When LaTiGe3 (space group P63/mmc, No. 194) is calculated with HSE06, the density of states within about 0.4 eV of the Fermi level is 0.227 states/eV per atom.

We ran PET-OMat-S (machine-learned potential) on Cu substituting for Ag (5-fold site) in BaAg3Sn (space group I4mm) (1 in 15) and found that its substitution energy is 0.3 eV.

We ran WC on the Ga_{Ti} defect in hexagonal close-packed Ti (3.12% Ga) and found that its density of states within about 0.4 eV of the Fermi level is 1.288 states/eV per atom.

When pyrophyllite dehydroxylate (Al2Si4O11) is calculated with HSE06+D3, the calculated smallest direct gap is 6.149 eV.

When a film, in (100) orientation, of Pt4Ni4Ga (about 8 Å thick (on the ordered crystal's own axes), with Fe for the outermost Ni) is calculated with HSE06, the calculated band gap is 0.0 eV.

We ran HSE06 on the neutral Al_{i} defect in La3AgAl3Ge2 (space group P31m, No. 157) (27-atom cell, from the pure elements) (remark: doubtful: it includes the strain energy of another functional's geometry) and found that its defect formation energy is 2.7 eV.

When the (101) surface of Ga2SnBi2 (space group I4/mmm) (7.5 Å film) is calculated with HISS, the work function is 4.2 eV.

When Tl2HSBr (space group P21/m) is calculated with r2SCAN, the mean electron mass is 0.33 electron masses.

We ran HSE06 on the Ca_{Cu} defect in stannite Cu2ZnGeS4 (space group I-42m, No. 121) (1 in 10) (remark: doubtful: it includes the strain energy of another functional's geometry) and found that its substitution energy is -1.0 eV.

When the Ga_{Si} defect in BC8 Si (1 in 64) is calculated with r2SCAN, the substitution energy is 0.4 eV.

When Fe2Al3 (space group I4/mmm, No. 139) is calculated with r2SCAN, the density of states within about 0.2 eV of the Fermi level is 0.853 states/eV per atom and the largest spin moment on one atom is 0.034 μB.

When Ti2Rh6B (space group Fm-3m) is calculated with BLYP (remark: doubtful: it includes the strain energy of another functional's geometry), the energy of formation is -0.6 eV per atom.